crystal & system & method & remark & s-projected atomic spin population (PAW sphere) [electrons] & spin-up minus spin-down p occupancy of the atom's PAW sphere [electrons] & on-site d spin population (PAW sphere) [electrons] \\
\hline
a-InGaZnO4 obtained at a quenching rate of 3 K ps⁻¹ & In atom (neighbours O at 2.05, 2.16, 2.18, 2.27 and 2.32 Å; H at 2.02 Å; nearest metal Ga at 3.06 Å; 2.02 Å from the defect) at interstitial H (charge 0; as H on metal; nearest metals In at 2.0 Å, Ga at 2.1 Å, Ga at 2.7 Å, Ga at 2.7 Å and In at 2.8 Å) & r2SCAN & a learned potential made the glass; the structure isn't a minimum in HSE06; this form is never the stable one in HSE06 & -0.008 & 0.002 & 0.017 \\